DFT results

We ran r2SCAN+rVV10 on Ba2OI2 [Ibam] and found that its calculated widest gap near the Fermi level is 3.312 eV and its calculated gap between filled and empty levels is 3.312 eV.
When In₅P₄As [R3m, no. 160] is calculated with LDA, the elastic constant C13 is 39.47 GPa, the elastic constant C33 is 127.2 GPa and the elastic constant C44 is 28.29 GPa.